Computed values

- Os2GdAs2 (space group P4/nmm): PBE+U calculated lowest unoccupied minus highest occupied band energy on the Brillouin-zone sampling grid (can exceed the band gap, 0 if smaller than 0.1 eV) 0.00 eV
- K2NiSe2O6 (space group R-3m): PBE+U calculated lowest unoccupied minus highest occupied band energy on the Brillouin-zone sampling grid (can exceed the band gap, 0 if smaller than 0.1 eV) 4.20 eV
- CrTlRbF6 (space group Imma): r2SCAN calculated lowest unoccupied minus highest occupied band energy on the Brillouin-zone sampling grid (can exceed the band gap, 0 if smaller than 0.1 eV) 0.00 eV
- Co6OF11 (space group Amm2): PBE+U calculated lowest unoccupied minus highest occupied band energy on the Brillouin-zone sampling grid (can exceed the band gap, 0 if smaller than 0.1 eV) 1.45 eV
- Mn2Rb4Cs2O5 (space group C2/m): r2SCAN calculated lowest unoccupied minus highest occupied band energy on the Brillouin-zone sampling grid (can exceed the band gap, 0 if smaller than 0.1 eV) 0.41 eV
- YAgV2O6 (space group Pmn21): PBE+U calculated lowest unoccupied minus highest occupied band energy on the Brillouin-zone sampling grid (can exceed the band gap, 0 if smaller than 0.1 eV) 0.67 eV
- Co21Mn2Ti5 (space group P-3m1): PBE calculated lowest unoccupied minus highest occupied band energy on the Brillouin-zone sampling grid (can exceed the band gap, 0 if smaller than 0.1 eV) 0.00 eV
- Bi2Sn2Pd3Co (space group Cmc21): PBE calculated lowest unoccupied minus highest occupied band energy on the Brillouin-zone sampling grid (can exceed the band gap, 0 if smaller than 0.1 eV) 0.00 eV
- CoKP2O7 (space group P-1): r2SCAN calculated lowest unoccupied minus highest occupied band energy on the Brillouin-zone sampling grid (can exceed the band gap, 0 if smaller than 0.1 eV) 1.03 eV
- CrCo3Er2Ge4 (space group P-4m2): PBE (remark: 4f levels left out) calculated lowest unoccupied minus highest occupied band energy on the Brillouin-zone sampling grid (can exceed the band gap, 0 if smaller than 0.1 eV) 0.00 eV
- Ni2Lu2O5 (space group Pbam): PBE+U calculated lowest unoccupied minus highest occupied band energy on the Brillouin-zone sampling grid (can exceed the band gap, 0 if smaller than 0.1 eV) 2.72 eV
- CrMgSr3O6 (space group C2/c): PBE+U calculated lowest unoccupied minus highest occupied band energy on the Brillouin-zone sampling grid (can exceed the band gap, 0 if smaller than 0.1 eV) 1.41 eV
- Mn2LaNaF8 (space group I422): r2SCAN calculated lowest unoccupied minus highest occupied band energy on the Brillouin-zone sampling grid (can exceed the band gap, 0 if smaller than 0.1 eV) 3.60 eV
- Ga6V2Hf3 (space group Pmmn): PBE calculated lowest unoccupied minus highest occupied band energy on the Brillouin-zone sampling grid (can exceed the band gap, 0 if smaller than 0.1 eV) 0.00 eV
- Sn2Hg3Fe2 (space group Pnma): PBE calculated lowest unoccupied minus highest occupied band energy on the Brillouin-zone sampling grid (can exceed the band gap, 0 if smaller than 0.1 eV) 0.00 eV
- MnCd2B2O6 (space group P-1): PBE+U calculated lowest unoccupied minus highest occupied band energy on the Brillouin-zone sampling grid (can exceed the band gap, 0 if smaller than 0.1 eV) 1.54 eV